Simulation summary

crystal, method, remark, result
NbSi2 contact on Ga2AsSb (001), r2SCAN with HSE06 band edges, this method failed a lab check: a barrier's change between two contacts on one III–V crystal; this method failed a lab check: a barrier's change between two nitrides or other such compounds on Si or Ge, electron barrier 0.09 eV; hole barrier 0.32 eV
Fm-3m ZrN(100) on Ia-3 Sc2O3(100), r2SCAN+rVV10 with HSE06 band edges, this method failed a lab check: a barrier's change between two metals on one substrate, electron barrier 1.42 eV; hole barrier 4.26 eV
film of amorphous B0.7Sr0.3O1.35 on 4H-SiC, r2SCAN with hybrid band edges, a learned potential made the glass; this method failed a lab check: barrier for electrons, electron barrier 1.613 eV
NbRh3 contact on Cd2SeTe (001), r2SCAN with HSE06 band edges, this method failed its lab check, electron barrier 0.13 eV; hole barrier 0.97 eV
ZrS3 monolayer/Td-WTe2 interface, r2SCAN+rVV10 with HSE06 band edges, "this method failed a lab check: a barrier's change between two contacts, against spectra", electron barrier 0.225 eV; hole barrier 1.799 eV
Sn (110) [I41/amd] on ScNiBi (110) [F-43m], r2SCAN+rVV10 with HSE06 band edges, this method failed a lab check: a barrier's change between two metals on one substrate, electron barrier 0.22 eV; hole barrier -0.02 eV
P6/mmm TaB2(10-11) on R3c Ag3AsSe3(11-20), r2SCAN+rVV10 with HSE06 band edges, this method failed a lab check: a barrier's change between two metals on one substrate, electron barrier 1.08 eV; hole barrier 0.27 eV
Hf (0001) [P63/mmc] on CdS (0001)A [P63mc], r2SCAN+rVV10 with HSE06 band edges, this method failed a lab check: a barrier's change between two metals on one substrate, electron barrier 0.03 eV; hole barrier 2.17 eV